First-principles data

crystal, space group, case, theory, result
MgY2Ag, P4mm, -, GGA-PBEsol, lowest ω_opt(Γ) (< 0 if imaginary) 90.07 1/cm; ab-plane electron-phonon resistivity at room temperature 75.24 μΩ-cm; phonon contribution to the c-axis resistivity at room temperature 105.1 μΩ-cm; electron-phonon coupling constant λ 0.987; mean free path of electrons at room temperature 1.728 nm
HfNbCN, Pmma, -, PET-MAD-S 1.6 (machine-learned potential), lowest ω_opt(Γ) (< 0 if imaginary) 128.7 1/cm
SrAuIn2Ge, I4mm, -, SevenNet-l3i5 (machine-learned potential), lowest ω_opt(Γ) (< 0 if imaginary) 33.35 1/cm
RbPbI3 (rubidium lead iodide), I4/mcm, -, LDA, lowest ω_opt(Γ) (< 0 if imaginary) -26.18 1/cm
Cu3Sn, P63/mmc, +3% isotropic strain within the (11-20) plane, BEEF-vdW, lowest ω_opt(Γ) (< 0 if imaginary) 75.22 1/cm
Pb2AlNbO6, P4/mmm, -, GGA-PBEsol, lowest ω_opt(Γ) (< 0 if imaginary) -92.77 1/cm
BSH, P21/m, fixed BSF cell, HSE06+D3, lowest ω_opt(Γ) (< 0 if imaginary) 54.53 1/cm
MoPt2, Immm, "(100) biaxial strain, ε_∥ = +1.6%, ε_⊥ = 0", MEAM (force field), lowest ω_opt(Γ) (< 0 if imaginary) 54.16 1/cm
Sc2ZrTe4, Cmmm, -, PET-OMat-S (machine-learned potential), lowest ω_opt(Γ) (< 0 if imaginary) 48.44 1/cm
AgAl2O3I, Cm, -, GGA-PBEsol, lowest ω_opt(Γ) (< 0 if imaginary) 39.61 1/cm
Fe7Al2, P-3m1, at a pressure of 3 GPa, GGA-PBEsol, lowest ω_opt(Γ) (< 0 if imaginary) 144.2 1/cm
AgSnGaF6, P312, at a pressure of 10 GPa, r²SCAN, lowest ω_opt(Γ) (< 0 if imaginary) -122.8 1/cm; mean clamped-ion dielectric constant 3.210; directionally averaged long-wavelength refractive index 1.792
Sr2PtH4, I4/mmm, -2% isotropic strain within the (001) plane, vdW-DF3-opt1, lowest ω_opt(Γ) (< 0 if imaginary) 92.40 1/cm
CsCl-type cobalt monosilicide, Pm-3m, strained +2.25% in shear between [001] and [110], GGA-PBEsol, lowest ω_opt(Γ) (< 0 if imaginary) 254.5 1/cm
In2PSb, P3m1, -, GGA-PBEsol, "lowest ω_opt(Γ) (< 0 if imaginary) 23.76 1/cm; average lattice thermal conductivity at room temperature 6.062 W m⁻¹ K⁻¹; 300 K lattice thermal conductivity (LTC) transverse to the c axis 7.346 W m⁻¹ K⁻¹; mean phonon thermal conductivity κ_ph at room temperature, excluding phonon-isotope scattering 6.079 W m⁻¹ K⁻¹"
LaSc2NC2, P-3m1, -, r²SCAN, lowest ω_opt(Γ) (< 0 if imaginary) 118.6 1/cm